Calculated properties

Ag$_{3}$SiTe$_{4}$ (I$\bar{4}$2m) (on the lattice of Cu3SiTe4) was studied in PBEsol, where its mean distance to the nearest neighbour equals 2.485 Å and its mean distance from the Ag site to its 4 nearest neighbours equals 2.570 Å.
Within r2SCAN, Ca$_{3}$CrO$_{6}$ (R3) is found to have an onset of strong absorption (10 per μm) of 1.285 eV, a reflectance at 589 nm of 35.00 %, a refractive index at 589 nm of 2.406, an extinction coefficient at 589 nm of 1.790, a refractive index at 193 nm of 2.466 and an extinction coefficient at 193 nm of 0.335.
Within HSE06, CsCuF$_{6}$ (R$\bar{3}$) (+0.5% biaxial strain in the (10-10) plane) is found to have a volume of 18.1 Å³/atom.
HfZr$_{3}$Mo$_{2}$Ge$_{4}$ (Amm2) was studied in r2SCAN, where its density of states within about 0.2 eV of the Fermi level equals 0.295 states/eV per atom.
Sr$_{2}$VInAl$_{2}$S$_{8}$ (P$\bar{4}$2m) was studied in HSE06, where its energy of formation equals -1.49 eV/atom.
In$_{5}$P$_{2}$Bi$_{2}$Sb (C2) (+1.5% biaxial strain in the (001) plane) was studied in PET-OMAD-S (machine-learned potential), where its energy relative to the unstrained cell equals 2.853 meV/atom and its mean in-plane stress, positive in tension equals 0.973 GPa.
Within vdW-DF2, SiTe$_{2}$ (P2$_{1}$/c) is found to have a computed smallest direct gap of 1.152 eV.
Within LDA, TiMn2S6 (C2/m) (at 1 GPa) is found to have a net moment of 0.58 μB/atom.
Mg$_{3}$Pd$_{4}$Cd$_{2}$ (P$\bar{3}$m1) (on the lattice of Mg3Pd4In2) was studied in MACE-MPA-0 (machine-learned potential), where its bulk modulus equals 79 GPa.
GeS$_{2}$ (Pa$\bar{3}$) was studied in rev-vdW-DF2, where its density of states within about 0.4 eV of the Fermi level equals 0.451 states/eV per atom and its energy relative to the P3121 structure equals 256.6 meV/atom.
Within PET-OMat-S (machine-learned potential), NiAg$_{4}$ (I4/mmm) is found to have a lowest optical phonon at the zone centre (negative if imaginary) of 70.14 cm⁻¹.
Rb$_{2}$GeSb$_{2}$ (Ibam) (on the lattice of Rb2SnSb2) was studied in SevenNet-0+D3(BJ) (machine-learned potential), where its bulk modulus equals 11 GPa.